Task: estimate the r2SCAN+rVV10 result for Ca5Cu2O4Cl6 (space group I4/mmm).
Answer: crystallographic density D$_x$ 3.15 g/cm3, signed distance to the hull of all other phases (positive above) 50 meV/atom and E$_{coh}$ per atom 4.70 eV atom⁻¹

Q: What does PBE give for triclinic HfTiTa$_2$O$_6$ (space group P-1)?
A: The crystallographic density D$_x$ is 8.26 g/cm3, the signed distance to the hull of all other phases (positive above) is 85 meV/atom, the E$_{coh}$ per atom is 7.36 eV atom⁻¹ and the N(E$_F$) is 0.27 per eV per atom.

Q: What does r2SCAN+rVV10 give for tetragonal CsLiSiP$_2$ (space group I-4m2)?
A: The crystallographic density D$_x$ is 3.45 g/cm3, the signed distance to the hull of all other phases (positive above) is 78 meV/atom and the E$_{coh}$ per atom is 3.42 eV atom⁻¹.

Task: estimate the r2SCAN+U result for orthorhombic PdVSiO$_5$ (space group Cmme).
Answer: crystallographic density D$_x$ 4.70 g/cm3 and signed distance to the hull of all other phases (positive above) 116 meV/atom

Task: estimate the r2SCAN result for AgTiO2F (space group I4/mcm).
Answer: crystallographic density D$_x$ 5.98 g/cm3, signed distance to the hull of all other phases (positive above) 96 meV/atom and E$_{coh}$ per atom 5.20 eV atom⁻¹

Q: What does r2SCAN give for La2AgTl (space group P4/mmm)?
A: The crystallographic density D$_x$ is 8.29 g/cm3, the E$_{coh}$ per atom is 3.60 eV atom⁻¹ and the N(E$_F$) is 0.724 per eV per atom.

Task: estimate the r2SCAN+rVV10 result for KInGeTe4 (space group I-4).
Answer: crystallographic density D$_x$ 4.74 g/cm3, signed distance to the hull of all other phases (positive above) 45 meV/atom and E$_{coh}$ per atom 3.00 eV atom⁻¹

Q: What does r2SCAN give for SrB3PO8 (space group P212121)?
A: The crystallographic density D$_x$ is 3.55 g/cm3, the signed distance to the hull of all other phases (positive above) is 32 meV/atom and the E$_{coh}$ per atom is 6.31 eV atom⁻¹.

Q: What does r2SCAN give for rutile CrO$_2$?
A: The crystallographic density D$_x$ is 4.94 g/cm3, the signed distance to the hull of all other phases (positive above) is -36 meV/atom, the E$_{coh}$ per atom is 5.24 eV atom⁻¹ and the N(E$_F$) is 0.14 per eV per atom.
Experiment gives it a density of 4.89 g/cm³ (tetragonal, 298 K) and a cohesive energy of 5.16 eV per atom.

Task: estimate the r2SCAN+rVV10 result for hexagonal WCoB (space group P-62m).
Answer: crystallographic density D$_x$ 13.85 g/cm3, signed distance to the hull of all other phases (positive above) 95 meV/atom, E$_{coh}$ per atom 6.85 eV atom⁻¹ and N(E$_F$) 0.51 per eV per atom
Measurements on WCoB (Pnma) find a density of 13.69 g/cm³.

Q: What does r2SCAN give for rhombohedral CsAg$_3$S$_2$ (space group R-3m)?
A: The crystallographic density D$_x$ is 4.17 g/cm3, the signed distance to the hull of all other phases (positive above) is 31 meV/atom and the E$_{coh}$ per atom is 3.04 eV atom⁻¹.

Q: What does r2SCAN give for rhombohedral LaPt$_5$As (space group R-3m)?
A: The crystallographic density D$_x$ is 15.63 g/cm3, the signed distance to the hull of all other phases (positive above) is 118 meV/atom, the E$_{coh}$ per atom is 5.74 eV atom⁻¹ and the N(E$_F$) is 0.34 per eV per atom.

Task: estimate the r2SCAN result for rhombohedral NiPdF$_6$ (space group R-3).
Answer: crystallographic density D$_x$ 4.98 g/cm3, signed distance to the hull of all other phases (positive above) -71 meV/atom and E$_{coh}$ per atom 3.54 eV atom⁻¹

Task: estimate the r2SCAN+rVV10 result for Gd(OH)3 (space group R3c).
Answer: crystallographic density D$_x$ 4.55 g/cm3, signed distance to the hull of all other phases (positive above) 114 meV/atom and E$_{coh}$ per atom 4.83 eV atom⁻¹
When Gd(OH)3 (P63/m) is measured, the density is 5.56 g/cm³.

Task: estimate the PBE result for β-Tl$_3$VO$_4$.
Answer: crystallographic density D$_x$ 7.10 g/cm3, signed distance to the hull of all other phases (positive above) 17 meV/atom and E$_{coh}$ per atom 4.53 eV atom⁻¹

Task: estimate the r2SCAN result for RbP3O8 (space group P1).
Answer: crystallographic density D$_x$ 2.35 g/cm3, signed distance to the hull of all other phases (positive above) 16 meV/atom and E$_{coh}$ per atom 5.04 eV atom⁻¹